Computed values

r²SCAN gives LiSc2Tc (space group Fm-3m) a net magnetization of 0.00 μB/atom.
r²SCAN predicts that AuGeSc (space group P63mc) has a net magnetization of 0.00 μB/atom.
r²SCAN predicts that Tl3BO3 (thallium(I) orthoborate) (space group P63/m) has a net magnetization of 0.00 μB/atom.
r2SCANh predicts that ordered In0.0625Ga0.9375N (space group P3m1) has a net magnetization of 0.00 μB/atom.
r²SCAN predicts that OS15Zn16 (space group I-43m) has a net magnetization of 0.00 μB/atom.
r2SCAN+rVV10 predicts that CuIO2Sr2 (space group R-3m) has a net magnetization of 0.00 μB/atom.
r2SCAN+rVV10 gives AlAu2Hf (space group Fm-3m) a net magnetization of 0.00 μB/atom.
r2SCAN+rVV10 predicts that BaGe2Ir2 (space group I4/mmm) has a net magnetization of 0.00 μB/atom.